Calculated properties

## largely disordered Ba3Ta on amorphous ZrO2 with 4.5 O/nm² between them
r²SCAN with HSE06 band edges results
remark: a learned potential made the glass; doubtful
p-type Schottky barrier: 4.429 eV

## amorphous Ta0.6Sc0.4O2.1 on GaN
r²SCAN with hybrid band edges results
remark: a learned potential made the glass
ΔE_v (barrier for holes): 1.006 eV

## W3Be on amorphous SiO2
r²SCAN with HSE06 band edges results
remark: a learned potential made the glass; doubtful
p-type Schottky barrier: 5.168 eV

## VSe2/ML BiOBr
r²SCAN+rVV10 with HSE06 band edges results
remark: this method failed a lab check: a barrier's change between two contacts, against spectra
p-type Schottky barrier: 2.776 eV

## crystalline Al3Mo on amorphous Al2O3 with 7 O/nm² between them
r²SCAN with HSE06 band edges results
remark: a learned potential made the glass; doubtful
p-type Schottky barrier: 5.137 eV

## Ru3W on ZrO2
r²SCAN with HSE06 band edges results
remark: a learned potential made the glass; doubtful
p-type Schottky barrier: 3.564 eV

## Pr0.5Si0.5O1.07N0.46/GaN
r²SCAN with hybrid band edges results
remark: a learned potential made the glass; 4f levels left out
ΔE_v (barrier for holes): -0.07 eV

## largely disordered BaRu on HfO2
r²SCAN with HSE06 band edges results
remark: a learned potential made the glass; doubtful
p-type Schottky barrier: 4.565 eV

## crystalline TaVN2 on amorphous HfO2
r²SCAN with HSE06 band edges results
remark: a learned potential made the glass; doubtful
p-type Schottky barrier: 4.356 eV

## largely disordered W3Ba on Al2O3, with 7 interfacial O atoms per nm²
r²SCAN with HSE06 band edges results
remark: a learned potential made the glass; doubtful
p-type Schottky barrier: 5.26 eV

## crystalline TiC on HfSiO4, with 7 interfacial O atoms per nm²
r²SCAN with HSE06 band edges results
remark: a learned potential made the glass; doubtful
p-type Schottky barrier: 4.559 eV

## P0.9Pr0.1O2.4/GaN
r²SCAN with hybrid band edges results
remark: a learned potential made the glass; 4f levels left out
ΔE_v (barrier for holes): 1.154 eV

## Fe3Hf on amorphous ZrO2
r²SCAN with HSE06 band edges results
remark: a learned potential made the glass; doubtful
p-type Schottky barrier: 4.027 eV

## IrSc on HfO2
r²SCAN with HSE06 band edges results
remark: a learned potential made the glass; doubtful
p-type Schottky barrier: 4.222 eV

## largely disordered Cd on HfO2, with 4.5 interfacial O atoms per nm²
r²SCAN with HSE06 band edges results
remark: a learned potential made the glass; doubtful
p-type Schottky barrier: 3.082 eV

## crystalline Hf3Ta on amorphous HfO2 with 7 O/nm² between them
r²SCAN with HSE06 band edges results
remark: a learned potential made the glass; doubtful
p-type Schottky barrier: 4.374 eV